Crystal; Space group; Case; Method; Remark; Substitutional energy [eV]
ordered Si0.5Ge0.25Sn0.25; P3m1, no. 156; antimony atom occupying a tin lattice site (next to 3 Ge and 1 Si), 1/12 substitution; MS1; doubtful: it includes the strain energy of another functional's geometry; 0.62
Ta6AlGe; Pm-3, no. 200; indium atom occupying a germanium lattice site, 1/4 substitution; HSE06; -; 1.00
ordered CdS0.6Se0.4; Immm, no. 71; phosphorus atom occupying a sulfur lattice site (site 1 of 2), 1/9 substitution; HSE06; -; 2.57
Au3CuSn4; P-3m1; In substituting for Sn (site 1 of 4), 1 in 24; LDA; doubtful: it includes the strain energy of another functional's geometry; -0.08